Computed values

At the r2SCAN level, an O atom (bonded to 2 In and 2 Zn; 2.67 Å from the defect) at an O vacancy holding one H (charge -1; as H on metal; the missing O was bonded to 2 In and 2 Zn; nearest metals Zn at 1.8 Å, Zn at 2.0 Å, In at 2.3 Å, In at 2.7 Å and Zn at 3.4 Å) in amorphous oxide of In and Zn in the atomic ratio 1:5 (remark: such values missed their lab check; a learned potential made the glass; it may ionize in a larger cell; metals trap two of the electrons, and in HSE06 such forms are almost never as stable as charge +1; the sign means little, as η is near 1) shows a quadrupole coupling C_Q of ¹⁷O of -2.09 MHz and a field-gradient asymmetry η of 0.92.
At the LAK on r2SCAN geometries level, an O atom (bonded to 2 Ga; to 3 Ga without the defect; 3.92 Å from the defect) at an O vacancy holding one H (charge -1; as H on metal; the missing O was bonded to 2 Ga and 2 Zn; nearest metals Zn at 1.6 Å, Ga at 1.8 Å, Ga at 2.1 Å, Zn at 2.2 Å and Ga at 3.2 Å) in amorphous oxide of Ga and Zn in the atomic ratio 5:1 (remark: such values missed their lab check; a learned potential made the glass; metals trap two of the electrons; the sign means little, as η is near 1) shows a quadrupole coupling C_Q of ¹⁷O of -5.16 MHz.